When the reaction Si2H6(g) → Si2H5* + H* (dissociative adsorption) at neighbouring atoms of two dimers in one row (bare Ge and bare Ge) on clean Si(001)-2×1 (2.36 nm² cell) is calculated with r2SCAN+rVV10 (remark: a state with two lone dangling bonds may have a lower, spin-polarized form), the length of the new Si-Ge bond in the product is 2.38 Å and the length of the new H-Ge bond in the product is 1.53 Å.
When the reaction SiH2Cl2(g) → SiHCl2* + H* (dissociative adsorption) at the two atoms of one dimer (bare Ge and bare Ge) on otherwise hydrogen-terminated Ge(001) 2x1 surface (2.56 nm² surface cell) is calculated with r2SCAN+rVV10, the length of the new Si-Ge bond in the product is 2.36 Å and the length of the new H-Ge bond in the product is 1.54 Å.